Calculated properties

Task: estimate the AM05 result for SiGe2 (P-3m1, trigonal).
Answer: formation energy 0.02 eV per atom

Q: What does HSEsol give for Ni4W (I4/m, tetragonal)?
A: The calculated band gap is 0.00 eV.

Task: estimate the PBEsol result for ordered Mo0.75W0.25O2 (Pm-3m, cubic).
Answer: formation energy -1.69 eV per atom

Q: What does MACE-MPA-0 (machine-learned potential) give for IrAl2 (P-62m, hexagonal)?
A: The volume is 14.6 Å³ per atom.

Task: estimate the PBEsol result for CsCaI3 (Cmcm).
Answer: transverse speed of sound in a polycrystal 1.305 km/s and elastic Debye temperature 124.4 K

Task: estimate the PET-OMAD-S (machine-learned potential) result for CsInSe2 (C2/c, monoclinic).
Answer: volume 36.4 Å³ per atom

Q: What does vdW-DF3-opt2 give for Be2ZnSSe2 (Cmc21)?
A: The volume is 17.8 Å³ per atom.

Task: estimate the PBEsol+DMFT result for ZrPd2O6 (P-31m, trigonal).
Answer: calculated band gap 2.32 eV

Task: estimate the MACE-MPA-0 (machine-learned potential) result for Al2PSbO8 (Cmmm).
Answer: formation energy -2.33 eV per atom

Task: estimate the PET-OMat-S (machine-learned potential) result for NbTaAl (Imma, orthorhombic).
Answer: bulk modulus 155 GPa

Task: estimate the PBEsol result for CdZn5SSe5 (Pm, monoclinic).
Answer: bulk modulus 64 GPa

Q: What does r²SCAN give for Cs2Pb2O3 (I2_13, cubic)?
A: The density is 6.366 g/cm³, the mean distance to the nearest neighbour is 2.465 Å, the lattice constant a is 9.125 Å and the mean distance from Cs to its 6 nearest neighbours is 3.185 Å.